Computed values

When NiGe [P4/nmm, no. 129] (-1.5% biaxial strain in the (110) plane) is calculated with hybrid DFT (HSE06), the DOS within ~0.2 eV of EF is 0.228 states/eV per atom, the mean carrier speed at the Fermi energy is 7.922 10⁵ m/s, the strain energy per atom is 7.069 meV/atom and the average of the two in-plane principal stresses (tension taken as positive) is -6.139 GPa.